Simulation summary

Compound, Symmetry, Functional, Atomic volume at room temperature with phonon contributions (PBEsol) [Å3/atom]
monoclinic RbNaBe2F6, #4, "PBEsol, at 300 K with vibrations", 15.64
hexagonal LiSc2CoSi2, #189, "PBEsol, at 300 K with vibrations", 15.56
monoclinic Ba2B7O8N3, #5, "PBEsol, at 300 K with vibrations", 12.74
TiSnS3, Pnma, "PBEsol, at 300 K with vibrations", 20.86
PaIr2Ga, P63/mmc, "PBEsol, at 300 K with vibrations", 17.93
triclinic Mg2Ge3O6(OH)4, #1, "PBEsol, at 300 K with vibrations", 8.29
LiSrSF, P4/nmm, "PBEsol, at 300 K with vibrations", 17.42
Y5Pt2In4, Pbam, "PBEsol, at 300 K with vibrations", 23.87
BeCN2, I-4m2, "PBEsol, at 300 K with vibrations", 9.53
CsPaSe3, Pm-3m, "PBEsol, at 300 K with vibrations", 32.84